Calculated properties

Formula, Symmetry, Method, Result
Fr3AuS2 (francium gold sulfide), #167, r2SCAN+rVV10, effective mass of electrons 0.44 m_e
Ba4Mn3ThO12 (barium manganese thorium oxide), #166, r2SCAN+U, nearest-neighbour bond length d(Mn–O) 1.86 Å; nearest-neighbour bond length d(Th–O) 2.26 Å; nearest-neighbour bond length d(Ba–O) 2.77 Å
SrSc4S6 (strontium scandium sulfide), #63, r²SCAN, free-carrier plasma energy without interband screening 2.63 eV; lowest unscreened intraband plasma energy over electric-field directions 0.83 eV; position of the lowest plasmon resonance 1.52 eV; width of the transparency window above the plasmon 0.00 eV; absorptance averaged over the solar spectrum in the opaque limit 67 %; T_vis of a 10 nm film 85 %
VPtSi, P63/mmc, r2SCAN+SOC, magneto-crystalline anisotropy energy density K_MCA 6.58 MJ/m³; magnetic anisotropy energy (MAE) 1.7 meV per magnetic atom